First-principles data

r2SCAN+rVV10 on r2SCAN geometries predicts that one impact of a neutral 25 eV Ar atom on bare amorphous Al2O3 (incident along the normal, aimed at a point 0.1 Å from the highest Al atom, on a line that passes 0.10 Å from Al 0.5 Å below the top and 1.69 Å from O at the top, slab at 0 K, at the moment of the greatest force on the projectile) (remark: not checked against measurements; one trajectory, not a mean; a learned potential made the glass) has a potential energy (relative to the slab at rest and the projectile far away) of 13.08 eV. r2SCAN on HSE06 geometries predicts that Tc incorporated on the Si sublattice in beta-trisilicon tetranitride (P63/m) (charge -2, spin 1/2, about C1 symmetry, nucleus: Si with 4 N at 1.65 to 1.76 Å, 3.03 Å from the atom with the most spin) (remark: the isotropic part lacks core polarization) has an isotropic ²⁹Si hyperfine coupling a of -36.6 MHz and an axial ²⁹Si hyperfine coupling b (A∥ = a + 2b) of -1.31 MHz. ωB97M-V/SMD//B3LYP-D4 gives the transition state in the aqueous cleavage of the Si-Si bond of SiH(OH)2-SiH3 (a cluster model of silicon) by water (helped by H3PO4) (3 further explicit waters, etchant at 1 mol/L, direct path with no adduct; at this point: Si-O forms, Si-Si breaks and 2 H transfers) a Si-Si Wiberg bond order (bond to the leaving group) of 0.31, an intrinsic atomic orbital charge on the central Si of 1.58 e, an intrinsic atomic orbital charge on the leaving Si of -0.23 e and a Si-O Wiberg bond order (forming bond) of 0.64. HSE06 gives oxygen-vacancy–hydrogen complex near the interface of an amorphous HfO2 film on amorphous InGaZnO4 (d_int = 0.8 Å (in a-InGaZnO4, from interface #1)) (remark: one site in one model; shallow levels aren't counted; the passivant doesn't stay bonded at the defect; includes a wider rearrangement of the stack) a stable charge across the gap of amorphous InGaZnO4 of 3 e. RPBE//rev-vdW-DF2 predicts that CHCNH* → CHCN* + H* on Al/Cu-terminated θ-CuAl2(101) has an activation barrier from the adsorbed reactant of 0.93 eV. optB88-vdW//rev-vdW-DF2 gives AlH3(N(CH3)3) adsorbed on Al-terminated RuAl(100) precovered with 2.5 (EtCp) per nm² (in-plane cell area 1.61 nm²) (remark: the same calculation in rev-vdW-DF2 missed its lab check on clean surfaces; the layer rearranges into a higher form than its reference, and a lower one may exist; the search may have missed a lower arrangement of the layer; the clean surface's cell may differ in width) a change in adsorption energy from the clean surface (positive if weaker) of 0.57 eV. optB88-vdW//rev-vdW-DF2 gives the reaction Ru(C2H5)Cp(CO)2* → Ru(CH3CH)Cp(CO)2* + H* on Ru(0001) precovered with 5.0 C2H5 per nm² (1.59 nm² cell) (remark: the same calculation in rev-vdW-DF2 missed its lab check on clean surfaces' barriers; the layer rearranges into a higher form than its reference, and a lower one may exist; the search may have missed a lower arrangement of the layer) an activation barrier from the adsorbed reactant of 0.70 eV. PBEsol on r2SCAN geometries gives Ga incorporated on the Mo sublattice in Al1 Mo3 (Pm-3n) (remark: not checked against measurements) a solution energy (against bulk Ga and bulk Mo) of 1.28 eV. harmonic transition-state theory on r2SCAN+rVV10//rev-vdW-DF2 gives the decomposition of surface-bound CH2OH to surface-bound HCHO and hydrogen adatom on Rh(100) (remark: the same calculation in rev-vdW-DF2 missed its lab check on barriers) a log10 of the forward rate constant in s⁻¹ (200 °C) of 8.2, a log10 of the forward rate constant in s⁻¹ (300 °C) of 9.0, a log10 of the forward rate constant in s⁻¹ (400 °C) of 9.6 and a log10 of the backward rate constant in s⁻¹ (300 °C, per site at unit coverages) of 2.2. TASK on r2SCAN geometries predicts that GaN (space group P63mc) doped with 2.7×10²¹ cm⁻³ Al (6.25% of the Ga sublattice) (neutral dopants arranged periodically, fixed undoped r2SCAN cell, without spin-orbit interaction) (remark: not checked against measurements) has a dopant scattering potential for electrons (rms matrix element times cell volume, between states 0.61 Å⁻¹ apart and 1.21 eV from the band edge) of 21 eV Å³. LDA gives polar orthorhombic (Pca21) ZrO2 with La on 6.25% of the cation sites, Sc on 6.25% of the cation sites and compensating vacancies on 3.12% of the O sites (stress-free, one quasi-random Zr28La2Sc2O62 cell, uniform polarization reversal with oxygen crossing the cation planes, through Pbcm) (remark: not checked against measurements; a more distorted form of the stress-free polar phase is lower) a switching barrier of 125.1 meV per formula unit, an energy of the reversed state relative to the start, with the dopants left in place of -9.4 meV per formula unit and a spontaneous polarization (half the charge switched along c) of 69.2 μC/cm². BEEF-vdW on rev-vdW-DF2 geometries predicts that an ordered monolayer of the phosphonic acid C11H23O3P (R-PO(OH)2 → RPO3H* + H*, R = undec-10-enyl, H* on a surface anion) on bare monoclinic ZrO2(-111) substrate (remark: this kind of calculation missed its lab check; at one density or more, a proton has passed between the heads, so the equation gives their average form; at one density or more, protons moved, so the layer isn't quite the equation's product) has a packing density with the lowest energy per molecule (out of 2.25 and 4.51) of 2.25 molecules/nm².